According to r2SCAN on HSE06 geometries, the silicon self-interstitial in diamond cubic elemental silicon (space group Fd-3m) (charge +1, spin 1/2, about C3v symmetry, nucleus: Si with 4 Si at 2.35 to 2.37 Å, 4.49 Å from the atom with the most spin, mean of 3 alike) (remark: this charge is never the stable one) has a local spin population from Voronoi analysis of 0.026 electrons.